## zinc-blende CdTe [F-43m], -0.5% isotropic strain within the (110) plane
PET-OMAD-S (machine-learned potential) results
energy relative to the unstrained cell: 0.330 meV/atom
mean in-plane stress, positive in tension: -0.315 GPa

## MnSe [R-3m], +1% isotropic strain within the (0001) plane
PBEsol+U results
remark: doubtful: it includes the strain energy of another functional's geometry
energy relative to the unstrained cell: -0.798 meV/atom

## ScGaAlN3 [I4mm], +3% uniaxial strain along [110], other dimensions held
MACE-MPA-0 (machine-learned potential) results
energy relative to the unstrained cell: 8.109 meV/atom
uniaxial stress, positive in tension: 8.072 GPa

## Ag3Cu3Sn2 [Pmm2], +1% isotropic strain within the (001) plane
PBEsol results
remark: doubtful
energy relative to the unstrained cell: 0.947 meV/atom

## ZrSnS2Se2 [C2], uniaxial strain ε = -1.5% along [010]
PBEsol results
remark: doubtful: it relaxed to a cell whose proportions differ from the given one's by over 8%
energy relative to the unstrained cell: 0.142 meV/atom
uniaxial stress, positive in tension: -0.112 GPa

## RhPtPb4 [Cmme], uniaxial strain ε = -1% along [100]
PBE results
energy relative to the unstrained cell: 0.626 meV/atom
uniaxial stress, positive in tension: -0.849 GPa

## Al2NP [P-4m2], +0.8% isotropic strain within the (110) plane
PBE results
energy relative to the unstrained cell: 1.148 meV/atom
mean in-plane stress, positive in tension: 1.489 GPa

## ordered Hf0.5Zr0.25Ti0.25NBr, ultrathin sheet, both in-plane lattice constants changed by +2.25%
LDA results
energy relative to the unstrained cell: 12.62 meV/atom
mean in-plane stress, positive in tension: 3.938 N/m